TiGeSi [C2/c]
functional: LDA
a: 4.844 Å
b-axis lattice constant: 8.311 Å
c-axis length: 4.914 Å
density: 5.730 g/cm3
average nearest-neighbour interatomic distance: 2.545 Å
β (conventional cell): 119.5 °

SnC [P63mc], P substituting for C (site 1 of 2), 1 in 16
functional: r²SCAN
a: 3.610 Å
c-axis length: 11.82 Å
average bond length at the dopant site (4 nearest neighbors): 2.467 Å
atomic volume change ΔΩ/Ω0: 3.708 %

GeSi3C3Sn [Cm], P substituting for Si (next to 2 C), 16.7% P
functional: GGA-PBE
a: 10.98 Å
b-axis lattice constant: 3.372 Å
c-axis length: 6.139 Å
average bond length at the dopant site (2 nearest neighbors): 1.874 Å
atomic volume change ΔΩ/Ω0: -0.135 %

TaNbAsP [Imm2]
functional: GGA-PBEsol
a: 3.345 Å
b-axis lattice constant: 3.405 Å
c-axis length: 11.44 Å

Se [C2]
functional: PBE+D3(BJ)
a: 7.030 Å
b-axis lattice constant: 4.060 Å
c-axis length: 5.136 Å
density: 5.368 g/cm3
average nearest-neighbour interatomic distance: 2.445 Å
average distance from Se to its 2 nearest neighbors: 2.445 Å
experiment: Se (P3121): density = 4.809 g/cm³ (299 K)

CrFeCoZn [F-43m]
functional: GGA-PBEsol
a: 5.764 Å
density: 8.053 g/cm3
average nearest-neighbour interatomic distance: 2.496 Å
closest atom–atom distance: 2.496 Å

HfWO5 [Pm]
functional: r²SCAN
a: 3.883 Å
b-axis lattice constant: 3.780 Å
c-axis length: 6.530 Å
density: 7.739 g/cm3
average nearest-neighbour interatomic distance: 1.887 Å
average distance from W to its 6 nearest neighbors: 1.918 Å

GaAlSb2 [P-4m2]
functional: GGA-PBEsol
a: 4.343 Å
c-axis length: 6.139 Å
density: 4.879 g/cm3
average nearest-neighbour interatomic distance: 2.656 Å
average distance from Ga to its 4 nearest neighbors: 2.653 Å